Computed values

crystal, symmetry, case, method, ΔM_tot of the cell on adding one He atom [μB]
Na2GeO3, Cmc21, interstitial He, r²SCAN, 0.00
Pd5ZnAl5, P3m1, interstitial He, r²SCAN, 0.00
Hf2TaAlC2, P63/mmc, interstitial He, r²SCAN, 0.00
Ga₃Cu₂Hf₂, No. 63, He interstitial defect, r²SCAN, 0.00
VNa₃O₄, No. 121, He interstitial defect, r²SCAN, 0.00
HfNiSb, F-43m, interstitial He, r²SCAN, 0.00
Al₇O₉N, No. 12, He interstitial defect, SCAN, 0.00
ZrYP₂, No. 123, He interstitial defect, r²SCAN, 0.00
Zr₇Ba₂O₁₆, No. 163, He interstitial defect, r²SCAN, 0.00
Pt₃Pd₃Na₂GeSi₃, No. 65, He interstitial defect, r²SCAN, 0.00
Al₁₂Pd₇, No. 156, He interstitial defect, r²SCAN, 0.00
Zr₅Y₂O₁₃, No. 1, He interstitial defect, r²SCAN, 0.00
Ru₂AcP₂, No. 139, He interstitial defect, r²SCAN, 0.00
Pb₅Zr₈C₆, No. 10, He interstitial defect, r²SCAN, 0.00
Ca2Zr5N8, C2/m, interstitial He, r²SCAN, 0.00
Nb₄Ti₂CaN₁₀, No. 11, He interstitial defect, r²SCAN, 0.00
Ir₂LaGe₂, No. 129, He interstitial defect, r²SCAN, 0.00
TaAlRbO₃F₃, No. 46, He interstitial defect, r²SCAN, 0.00
NiZrAsP, No. 129, He interstitial defect, r²SCAN, 0.00
LuNi2Al3, P6/mmm, interstitial He, r²SCAN, 0.00
Al₃IrLu₂, No. 194, He interstitial defect, r²SCAN, 0.00
Ga₃PdNi₂, No. 65, He interstitial defect, r²SCAN, 0.00